clean TiN(100) surface, Mo(CO)6 adsorbed on a full inhibitor layer of iodoethane (bound by EtI → C2H5* + I*; 1.7 per nm²), less one molecule per cell,, 1.78 nm² cell; r²SCAN+rVV10 (remark: its electronic state is in doubt); d_min(O_molecule–Ti_surface): 2.09 Å; d_min(C_molecule–Ti_surface): 2.15 Å; Mo height of the precursor above the pristine layer's top heavy atom: 0.7 Å; net Bader charge on the adsorbed molecule: -1.13 e